Calculated properties

Task: estimate the r2SCAN result for the (10-10) surface of HfZrC2 (space group R-3m) (4.7 Å film).
Answer: electron work function 3.93 eV

Task: estimate the PBE result for the (110) surface of potarite (PdHg) (space group P4/mmm) (6.3 Å film).
Answer: electron work function 4.42 eV

Task: estimate the LDA result for a (010) slab of marcasite-type CrSb₂ (slab thickness = 10.1 Å).
Answer: electron work function 4.73 eV

Task: estimate the rev-vdW-DF2 result for the (001) surface of FeB-type TiSi (space group Pnma) (7.4 Å film).
Answer: electron work function 4.29 eV

Task: estimate the PBEsol result for a (112̄0) slab of LiNiOS (space group P3m1) (slab thickness = 6.0 Å).
Answer: electron work function 4.98 eV

Q: What does PBE give for a (001) slab of FeSi-type RuSi (slab thickness = 9.5 Å)?
A: The electron work function is 4.60 eV.

Q: What does PBE give for a (0001) slab of Mn₃Ir (space group P6₃/mmc) (slab thickness = 4.0 Å) (remark: doubtful)?
A: The electron work function is 5.05 eV.

Task: estimate the PBE result for a (110) slab of Nb₄TiN₅ (space group I4/mmm) (slab thickness = 8.8 Å).
Answer: electron work function 3.07 eV

Q: What does PBE+D3(BJ) give for a sheet of TiSSe (space group P3m1) (1 layer) (remark: doubtful)?
A: The electron work function is 5.46 eV.

Q: What does PBE give for a (101) slab of ThCr2Si2-type BaRu₂As₂ (space group I4/mmm) (slab thickness = 11.8 Å)?
A: The electron work function is 4.19 eV.

Task: estimate the PBEsol result for a (0001) film of ReFe3 (about 10 Å thick ({0001} on the underlying hexagonal axes)) (remark: doubtful).
Answer: electron work function 5.26 eV

Task: estimate the PBEsol result for the (11-20) surface of TiS (space group P-6m2) (11.3 Å film).
Answer: electron work function 3.62 eV